trigonal Be₃₈Pt₉HfLu₂Li₄ in P3m1, No. 156 / DFT (r2SCAN) / theoretical density: 8.11 g/cm³ / cohesive energy per atom: 4.49 eV atom⁻¹ / density of states at the Fermi level: 0.084 per eV per atom
monoclinic ordered Mg₀.₅Zn₀.₅GeAs₂ in C2, No. 5 / r2SCAN+rVV10 / theoretical density: 4.76 g/cm³ / formation energy ΔE_cp relative to the most competing phases: 12 meV atom⁻¹ / cohesive energy per atom: 3.26 eV atom⁻¹
orthorhombic Zn₄Si₁₀O₂₃F₂ in P2₁2₁2, No. 18 / DFT (r2SCAN) / theoretical density: 2.86 g/cm³ / formation energy ΔE_cp relative to the most competing phases: 30 meV atom⁻¹ / cohesive energy per atom: 5.82 eV atom⁻¹
trigonal ordered InGe₁.₅Si₀.₅S in P3m1, No. 156 / r2SCAN+rVV10 / theoretical density: 4.63 g/cm³ / formation energy ΔE_cp relative to the most competing phases: 18 meV atom⁻¹ / cohesive energy per atom: 3.90 eV atom⁻¹
C11b NbSi₂ / DFT (PBEsol) / theoretical density: 5.70 g/cm³ / formation energy ΔE_cp relative to the most competing phases: 105 meV atom⁻¹ / density of states at the Fermi level: 0.31 per eV per atom [measured: NbSi2 (P6222): density = 5.69 g/cm³]
orthorhombic AlSiCN in Pmn2₁, No. 31 / DFT (r2SCAN) / theoretical density: 3.24 g/cm³ / formation energy ΔE_cp relative to the most competing phases: 54 meV atom⁻¹ / cohesive energy per atom: 6.08 eV atom⁻¹
1T-VSe2 in P-3m1 / r2SCAN+rVV10 / theoretical density: 5.61 g/cm³ / formation energy ΔE_cp relative to the most competing phases: 12 meV atom⁻¹ / cohesive energy per atom: 4.28 eV atom⁻¹ / density of states at the Fermi level: 0.46 per eV per atom
rhombohedral CrGaO₃ in R3c, No. 161 / DFT (r2SCAN) / theoretical density: 5.81 g/cm³ / formation energy ΔE_cp relative to the most competing phases: 25 meV atom⁻¹ / cohesive energy per atom: 5.21 eV atom⁻¹
orthorhombic Pd₃Cu₂O₈ in Cmmm, No. 65 / r2SCAN+U / theoretical density: 6.74 g/cm³ / formation energy ΔE_cp relative to the most competing phases: 49 meV atom⁻¹ / density of states at the Fermi level: 0.19 per eV per atom
tetragonal ReV₁₁Si₄ in P-4m2, No. 115 / DFT (r2SCAN) / theoretical density: 6.95 g/cm³ / formation energy ΔE_cp relative to the most competing phases: 4 meV atom⁻¹ / cohesive energy per atom: 5.40 eV atom⁻¹ / density of states at the Fermi level: 1.14 per eV per atom
tetragonal Nb₄C₃N in I4/mmm, No. 139 / DFT (r2SCAN) / theoretical density: 7.86 g/cm³ / cohesive energy per atom: 7.44 eV atom⁻¹ / density of states at the Fermi level: 0.376 per eV per atom
trigonal Cu₃CsS₂ in P-3m1, No. 164 / DFT (r2SCAN) / theoretical density: 3.93 g/cm³ / formation energy ΔE_cp relative to the most competing phases: -36 meV atom⁻¹ / cohesive energy per atom: 3.67 eV atom⁻¹